Calculated properties

rhombohedral strontium scandium iron oxide SrSc2FeO6 in R-3, Ru substitutional on Fe (RuFe), 1 in 4; r²SCAN (remark: doubtful: two programs disagree under PBEsol); ΔE_sub -0.56 eV
full-Heusler MnFe2Si, Re substitutional on Mn (ReMn), 1 in 8; MACE-MPA-0 (machine-learned potential); ΔE_sub 1.08 eV
orthorhombic Sr2CaNAs in Imma, S substitutional on As (SAs), 1 in 6; DFT-LDA (remark: doubtful: it includes the strain energy of another functional's geometry); ΔE_sub -0.57 eV
hexagonal intermetallic Pt13Ag3 in P-6m2, Ni substitutional on Pt (NiPt) (next to 2 Ag and 10 Pt), 1 in 26; r²SCAN (remark: doubtful); ΔE_sub -0.03 eV
γ-calcium sulfate in P6_422, Ta substitutional on S (TaS), 1 in 6; GGA-PBEsol; ΔE_sub -0.18 eV
delta′-dititanium nitride, W substitutional on Ti (WTi), 1 in 20; GGA-PBEsol; ΔE_sub 1.56 eV
tetragonal intermetallic NbRu2RhAl2 in P4mm, Co substitutional on Ru (CoRu) (14-fold site), 1 in 8; r²SCAN+rVV10; ΔE_sub 0.89 eV
TaGe in P213, As substituting for Ge, 1 in 16; MACE-MPA-0 (machine-learned potential); ΔE_sub -0.31 eV